{"compound": "ordered Ba0.5Sr0.5Te", "space_group": "R-3m, No. 166", "system": "-1.5% [11-20] uniaxial strain", "method": "hybrid DFT (HSE06)", "calculated band gap [eV]": 2.31}